| Crystal | Space group | Case | Functional | Remark | Result |
|---|---|---|---|---|---|
| wurtzite AlN | P6₃mc | interstitial zinc atom, q = +2, defect density 1×10²⁰ cm⁻³, without phonon-carrier scattering | PBEsol (partly with r2SCAN force constants) + T-matrix and Boltzmann transport | the same calculation in r2SCAN missed its lab check on dopants that give free carriers; the defect's scattering is probably a little low | phonon thermal conductivity normal to the c-axis at room temperature 113 W m⁻¹ K⁻¹; lattice contribution to the thermal conductivity in the c direction at room temperature 101 W m⁻¹ K⁻¹ |
| Al–O bond cleavage in Al(OH)₂(H₂O)-OAl(OH)₂(H₂O) (a cluster model of Al₂O₃) by H₂O₂ in aqueous solution with the reagent's O–O bond left intact | - | 3 additional explicit waters, etchant concentration 1 mol/L, via initial coordination of the entering group to the metal | PBE0-D3(BJ)/SMD//B3LYP-D4 | this method missed its lab check; the metal has fewer neighbors than in many solids, so may react far more easily than its film; the metal may hold too few waters; ωB97M-V's barriers on metals are below measured ones; forms with a further bridge, which can be much lower, were left out | overall free-energy barrier ΔG‡ (25 °C, largest climb from the reactants or any earlier minimum) 55.8 kJ mol⁻¹; log₁₀(k_TST/s⁻¹) per bond (25 °C, [etchant] = 1 M) 3.0 |
| WCl₅ adsorbed on the amorphous InGaZnO₄ surface carrying 6.9 OH per square nanometre | - | non-dissociative adsorption, θ = 0.86 nm⁻² | r2SCAN+rVV10 | one small patch, and a learned potential made the glass; the surface is metastable, as it has a lower form; a bond of the surface opens | slab deformation energy 3.93 eV; deformation energy of the adsorbate 1.63 eV; adsorbate-slab interaction energy, excluding deformation energies -8.88 eV; nonlocal dispersion contribution to the adsorption energy -0.59 eV; ΔE_ZPE on adsorption 0.02 eV; highest adsorbate harmonic frequency 369 cm⁻¹ |
| monoclinic (P21/c) ZrO2 with Al on 6.25% of the cation sites and compensating vacancies on 1.56% of the O sites | - | clamped to the polar phase's (001) plane at +1% biaxial strain, in its own lowest orientation, one quasi-random Zr30Al2O63 cell | r2SCAN+rVV10 | - | average Bader charge of Al 2.59 e; average Bader charge of Zr 2.68 e; average Bader charge of O -1.36 e |
| amorphous Al2O3 with 7.2 F per nm² | - | reaction F* + MoOCl4 → Cl* + MoOFCl3, 1.11 nm² cell | HSE06-D3(BJ)//r2SCAN+rVV10 | r2SCAN+rVV10 missed its lab check on barriers; a lower path may exist; includes a rearrangement of the surface; one patch of a glass that a learned potential made; the slab has a lower form | ETS − EIS, with the adsorbed state as initial state (IS) 0.99 eV |
| KAu5 | P6/mmm | r2SCAN structure | r2SCAN + Boltzmann transport with a constant mean free path | this method missed its lab check | ordinary RH (B ∥ a, B → 0, 295 K) -2.22 ×10⁻¹⁰ m³/C; low-field ordinary Hall coefficient RH at 295 K for B ∥ c -4.43 ×10⁻¹⁰ m³/C; directional mean of the ordinary Hall coefficient for ωcτ ≪ 1 at 295 K (RH < 0 for electrons) -2.96 ×10⁻¹⁰ m³/C |
| α-SnO | P4/nmm | Sb on Sn's site, in the growth that favours it most, with chemical potentials relative to the elements of -0.02 eV for Sb and 0 eV for Sn | r2SCAN+rVV10 with HSE06 band edges | an unsure finite-size correction; not checked against measurements | energy of formation for net charge +1 with the electron chemical potential at the VBM 0.80 eV; defect formation energy with EF halfway between the VBM and CBM 0.94 eV |
| gas-phase dissociation TaCl4(NHtBu) → TaCl4 + NHtBu | - | - | B2GP-PLYP-D3(BJ)//ωB97X-D3(BJ) | not checked against measurements | bond cleavage energy at 0 K 3.66 eV |
| In-Zn-O in the amorphous phase (In:Zn at. ratio 1:5) | - | Zn atom (bonded to 4 O; 3.79 Å from the defect) at an O vacancy (charge +2; the missing O was bonded to 4 Zn; nearest metals Zn at 2.0 Å, Zn at 2.4 Å, Zn at 2.4 Å, Zn at 2.5 Å and Zn at 3.2 Å) | LAK on r2SCAN geometries | such values missed their lab check; a learned potential made the glass; includes a lasting rearrangement of the glass | QCC C_Q for Zn-67 17.1 MHz |
| gas-phase dissociative ionization e⁻ + SiCl3(dmae) → SiCl2(dmae)⁺ + Cl + 2 e⁻ | - | dmae: 2-dimethylaminoethoxo | r2SCAN-D4//ωB97X-D3(BJ) | not checked against measurements | Eth (thermochemical, 0 K) 9.35 eV |
| H⁺ release on reaction of aqueous [WO₂(C₄H₄O₆)(OH)]⁻ with H₂O to form [WO₂(C₄H₃O₆)(OH)(H₂O)]²⁻ | - | ligand, in any protonation state: L-tartrate | r2SCAN-D4/SMD//B3LYP-D4 with no outer waters and a literature proton hydration energy | the same calculation in ωB97M-V/SMD missed its lab check; the method's mean absolute error on like measurements is 4.0 log units | acidity constant pK_a at 25 °C 2.5 |
| monoclinic As2Se3 | P21/c | interstitial Al, with the pure elements as reservoirs | rev-vdW-DF2 with HSE06 band edges | a lower state may be missing; not checked against measurements | defect formation energy with EF halfway between the VBM and CBM -0.02 eV; ground-state defect charge for EF − EV = Eg/2 1 e |
| m-HfO₂ | - | interstitial hydrogen atom neighboring an interstitial hydrogen atom, N↑ − N↓ equivalent to 1 μB at q = +1 and 0 μB at q = 0, higher-lying local minimum at q = +1 | HSE06 | one charge is never the lowest (negative U); one vibration describes it poorly; such barriers missed their lab check, and real ones can be far lower | classical barrier for electron capture at charge state +1 (configuration-coordinate diagram) 0.02 eV |
| m-ZrO₂ | - | interstitial carbon atom, charge +1, spin 1/2, about C1 symmetry, nucleus: Zr with 7 O at 2.08 to 2.24 Å and 1 C at 2.39 Å, 2.39 Å from the atom with the most spin | DD-PBE0 on HSE06 geometries | this charge is never the stable one; the isotropic part is numerically unsure by about 3 MHz; the isotropic part lacks core polarization | a_iso(⁹¹Zr) 27.2 MHz |
| gas-phase reaction AlMe2(NHtBu) → AlMe2(NH2) + Me2C=CH2 | - | - | CCSD(T)//PBE0-D3(BJ) | not checked against measurements | one-step activation enthalpy at 298 K 304.4 kJ mol⁻¹ |
| clean Ru(0001) | - | reaction [C5H6O2]H* + Ti(NMe2)4 → [C5H6O2]Ti(NMe2)3* + HNMe2 (Ti(NMe2)4 = tetrakis(dimethylamido)titanium) at a full inhibitor layer of acetylacetone (enol) (bound by Hacac → C5H7O2* + ½ H2; 2.5 per nm²), less one molecule per cell,, A = 1.57 nm², P = 10 Pa | transition-state theory on r2SCAN+rVV10 | not checked against measurements; with estimated vibrations | log10 of the first-order pre-exponential factor for reaction of the adsorbed species in s⁻¹ at 250 °C 8.1; log10 k_fwd (k_fwd in s⁻¹, adsorbed reactant) at 250 °C 10.2; log10 of the backward rate constant (s⁻¹) at 250 °C 10.1; log10 of the reactive sticking coefficient at 250 °C -0.4 |
| Er-doped tetragonal (P42/nmc) ZrO₂ with Er on 12.5% of cation sites and compensating vacancies on 3.12% of O sites | - | zero stress, one Zr₂₈Er₄O₆₂ special quasirandom structure (SQS) | r2SCAN+rVV10 | - | V per cation 33.79 Å3 |
| the gas-phase ion-pair formation e⁻ + AsCl2(NHMe) → AsCl2⁻ + NHMe⁺ (rearranged) + e⁻ | - | - | B2GP-PLYP-D3(BJ)//ωB97X-D3(BJ) | not checked against measurements; a ground state's spin is unsure | Eth (thermochemical, 0 K) 7.04 eV |
| Al₂SiO₅ in non-crystalline form | - | reaction Al-O + HF → Al-F + H-O of one molecule with one Al-O bond, bond selected as typical, Al–O distance 1.75 Å, first shell of 4 O for the attacked Al and 3 Al for the leaving O, Al–O–Al angles involving the bond 93°, 146° | r2SCAN+rVV10 | a learned potential made the glass; other bonds change too | ZPE correction to the reaction energy (from the gas-phase molecule and pristine glass) 0.14 eV |
| the reaction Al(CH3)3Cl* + TiCl3* → Al(CH3)2Cl* + Ti(CH3)Cl3* on Al-terminated γ-TiAl(110) | - | - | rev-vdW-DF2 | the saddle is only one stage's, and another may be higher; DFT didn't follow the whole path | Al-C bond length in the transition state (breaking bond) 2.14 Å; length of the forming C-Ti bond in the transition state 2.73 Å; ν_imag of the transition state (magnitude, slab frozen) 161 cm⁻¹; net adsorbate charge at the transition state from Bader analysis -1.88 e; zero-point energy contribution to the forward activation barrier -0.03 eV |
| zinc-blende SiGe | F-43m | boron at the germanium position neighboring a silicon vacancy, an ordered alloy, charge 0, spin 1/2, about Cs symmetry, nucleus: Si with 4 Ge at 2.40 to 2.41 Å, 6.06 Å from the atom with the most spin | DD-PBE0 on HSE06 geometries | - | Voronoi atomic spin population ρ 0.015 electrons |
| an O vacancy near the interface of monoclinic HfO2(001) on amorphous SiO2 | - | 2.2 Å into the amorphous SiO2 from interface 1, total charge 0, reaction: among the atoms of Si-Si + a free H atom, a step that breaks Si-Si and Si-O and forms Si-H | HISS | one path at one site in one model; not checked against measurements | energy of the initial state relative to the neutral site alone and a free H atom 0.01 eV; energy of the final state relative to the neutral site alone and a free H atom -1.25 eV |
| the reaction TiHN* → TiN* + H* on N/Ti-terminated TiN(100) | - | - | harmonic transition-state theory on RPBE//rev-vdW-DF2 | - | log10(kf/s⁻¹) at 200 °C -1.1; log10(kf/s⁻¹) at 300 °C 1.4; log10(kf/s⁻¹) at 400 °C 3.2; log10(k_rev/s⁻¹) at 300 °C, per site at unit coverages 9.5 |
| Ir self-diffusion along the coincidence interface of Ir(111) with Si-terminated 3C-SiC(111) | - | 4:3 coincidence cell, rotation angle 30°, SiC strained by 1.9% and 1.9% | r²SCAN | this method missed its lab check; an idealized interface | V_Ir formation energy 1.28 eV; self-interstitial formation energy E_f^SIA of Ir 3.57 eV |
| hydrogen interstitial defect in a-Ga-Zn-O, Ga/Zn = 2/1 | - | N = 168 atoms, sample 4 | r2SCAN + transition-state theory | a learned potential made the glass; the activation energy is too high, to judge by measurements | activation energy of the defect's diffusivity at charge +1, 100 to 400 °C 1.37 eV; log10 of the frequency factor D0 for diffusion in cm²/s, charge +1, 100–400 °C -0.5 |
| HF adsorbed on Cu(100), with half a layer of Cl in fourfold hollows (c(2×2)) | - | non-dissociative adsorption, θ = 0.99 nm⁻² | vdW-DF2 | not checked against measurements; may include a relaxation of the slab itself | adsorption energy E_ads (negative = exothermic) -0.18 eV |
| hydroxylated anatase TiO₂ (001) slab, 4.7 terminal OH per nm², 3.1 OH per nm² replaced by F | - | reaction OH(surface) + 1/2 F2(g) → F(surface) + 1/2 O2(g) + 1/2 H2(g), A = 1.28 nm² per surface cell | rev-vdW-DF2//r2SCAN+rVV10 | not checked against measurements; a rebuilt layer, which a real surface needn't reach | mean energy of reaction for building up this coverage from zero -0.66 eV |
| clean (110)-oriented GaSb surface | - | reaction Al (adatom) + Ga (top layer) → Al (top layer) + Ga (adatom) (an adatom's exchange into the top layer), lateral cell area of 1.58 nm² | transition-state theory on rev-vdW-DF2//r2SCAN+rVV10 | not checked against measurements; its electronic state is in doubt | base-10 logarithm of the barrier-crossing rate constant in s⁻¹ at 400 °C 8.8; base-10 logarithm of the barrier-crossing rate constant in s⁻¹ at 550 °C 9.5; base-10 logarithm of the barrier-crossing rate constant in s⁻¹ at 700 °C 10.1 |
| amorphous In-Zn oxide (In:Zn = 1:2) | - | O vacancy (charge +1; the missing O was bonded to 2 In and 2 Zn; nearest metals In at 2.0 Å, Zn at 2.3 Å, Zn at 2.5 Å, In at 2.7 Å and Zn at 3.2 Å) | LAK on r2SCAN geometries | not checked against measurements; a learned potential made the glass; it may ionize in a larger cell; this form is never the stable one in HSE06 | standard deviation of the complete electron paramagnetic resonance line shape from hyperfine coupling to indium, gallium and hydrogen nuclei 199.4 mT; square root of the second central moment of the full EPR spectrum due to In, Ga and H hyperfine interactions without the nucleus contributing most 9.3 mT; spin-density participation ratio normalised to a cell of about 160 atoms 0.068 |
| gaseous La(iPr-fmd)2 | - | name: bis(N,N'-diisopropylformamidinato)lanthanum | ωB97M-V without VV10//ωB97X-D3(BJ) | not checked against measurements | electronic contribution to the mean static polarizability 48.9 Å3 |
| CH₂OH(ads) → CH₂(ads) + OH(ads) on Rh(111) | - | - | harmonic transition-state theory on RPBE//rev-vdW-DF2 | - | log10(kf/s⁻¹) at 200 °C 2.7; log10(kf/s⁻¹) at 300 °C 4.6; log10(kf/s⁻¹) at 400 °C 5.9; log10(k_rev/s⁻¹) at 300 °C, per site at unit coverages 3.0 |
| the reaction NO* → N* + O* on N-terminated ε-TaN(10-11) | - | - | harmonic transition-state theory on RPBE//rev-vdW-DF2 | - | log10(kf/s⁻¹) at 200 °C 9.2; log10(kf/s⁻¹) at 300 °C 9.9; log10(kf/s⁻¹) at 400 °C 10.4; log10(k_rev/s⁻¹) at 300 °C, per site at unit coverages -15.2 |